DFT results

Task: estimate the DFT (r2SCAN) result for the (1 0 0) face of HfZrBi (Pnma) (film thickness 11.2 Å).
Answer: E_surf 1.73 J/m²

Q: What does HISS+SOC give for the (100) surface of Sr4PbSe5 (I4/m) (14.7 Å film)?
A: The ionization potential (IP) is 4.73 eV.

Task: estimate the BEEF-vdW result for the (100) surface of Mg3MnO4 (I4/mmm) (10.6 Å film) (remark: not the ground state).
Answer: average DOS within approximately ±0.2 eV of the Fermi level 0.036 states/eV per atom, near-EF spin polarization 52.86 % and maximum spin magnetic moment on a single atom 4.472 Bohr magnetons

Q: What does hybrid DFT (HSE06) give for Mg2CdHf3N6 (P31m)?
A: The calculated bandgap energy is 3.41 eV.